Simulation summary

We ran r2SCAN on N replacing O in monoclinic hafnium oxide (P2_1/c) (3-coordinated O site, q = +4, 1 unpaired electron(s), off-site N resembling an interstitial next to a vacancy) and found that its distance from N to O (the 3rd nearest O among the neighbors of N and of its starting site) is 2.51 Å, its stretching force constant between N and O (the 3rd nearest O among the neighbors of N and of its starting site) is 1.8 eV/Å², its distance from N to Hf (the 2nd nearest Hf among the neighbors of N and of its starting site) is 2.51 Å, its stretching force constant between N and Hf (the 2nd nearest Hf among the neighbors of N and of its starting site) is 1.1 eV/Å², its distance from N to Hf (the 3rd nearest Hf among the neighbors of N and of its starting site) is 2.75 Å and its stretching force constant between N and Hf (the 3rd nearest Hf among the neighbors of N and of its starting site) is 3.2 eV/Å².